Simulation summary

## rhombohedral PtTe (R-3m, no. 166), neutral tellurium vacancy defect (Vac_Te), Pt-rich case, periodic cell with 28 atoms
r2SCAN+rVV10 results
E_f: 1.7 eV

## rhombohedral chromium sesquisulfide (Cr2S3) (R-3, no. 148), neutral chromium vacancy defect (Vac_Cr) (site 2 of 3), 30 atoms/cell
LDA results
average outward displacement of the defect's nearest neighbors: -0.025 Å
largest displacement magnitude among host-lattice atoms: 0.077 Å

## rhombohedral LGSe (LiGaSe2) (R3m, no. 160), neutral selenium vacancy defect (Vac_Se) (next to 3 Ga and 1 Li), 28 atoms/cell
PBE results
average outward displacement of the defect's nearest neighbors: -0.132 Å
largest displacement magnitude among host-lattice atoms: 2.242 Å

## Ti2CN (P-3m1), (10-10) surface, 10.4 Å film
r2SCAN results
density of states N(E) averaged over approximately EF ± 0.2 eV: 0.503 states/eV per atom